PET-OMAD-S (machine-learned potential) run on CdSnSTe in Pmm2 (remark: without LO-TO splitting) finished: highest-frequency Γ mode without LO–TO splitting = 238 cm^-1
PET-OMat-S (machine-learned potential) run on TaCrC in P3m1, No. 156 (remark: without LO-TO splitting) finished: highest-frequency Γ mode without LO–TO splitting = 642 cm^-1
r²SCAN run on CdZn₄S₃Te₂ in R3m, No. 160, at p = 4 GPa (remark: without LO-TO splitting) finished: highest-frequency Γ mode without LO–TO splitting = 355 cm^-1
GGA-PBEsol run on K₂LiScI₂Br₄ in I4/m, No. 87 (remark: without LO-TO splitting) finished: highest-frequency Γ mode without LO–TO splitting = 258 cm^-1